Simulation summary

Formula & System & Method & Remark & Interatomic distance in the N–N bond [Å] & Highest harmonic vibrational frequency of the defect atoms (host fixed) [cm^-1] & avg. Bader charge per atom of that N [e] \\
\hline
interstitial N$_2$ in a-InGaZnO$_4$ (cooling rate 3 K/ps) & charge 0, as an N2 molecule, with N bonded to Zn at 2.18 Å, and N bonded to In at 2.42 Å & r²SCAN & a learned potential made the glass & 1.096 & 2347 & -0.06 \\